Simulation summary

TiNi2Cu [Pmmn, #59] / r2SCAN / (1/ρ)(dρ/dT) at 300 K 0.38 % per K / specific electrical resistance at 77 K 1.7 μΩ-cm / 8 nm wire resistivity at 300 K along the best of three axes 22 μΩ-cm / current-weighted average electron MFP ⟨ℓ⟩ at 300 K 9.2 nm / Drude relaxation time at 300 K 19 fs / electronic thermal conductivity from the Wiedemann–Franz law at 300 K 52 W m-1 K-1